r²SCAN+rVV10 predicts that Be2 F1 P1 (R$\bar{3}$m) has an elastic shear modulus of 61 GPa and an elastic modulus (E) of 150 GPa.